HSE06 run on ZnTe [F-43m], F on Te's site finished: d_min(F–Zn), q = +1 = 2.00 angstrom, off-center displacement of F (charge state +1) = 0.83 angstrom, d_min(F–Zn), q = -1 = 2.01 angstrom, off-center displacement of F (charge state -1) = 1.15 angstrom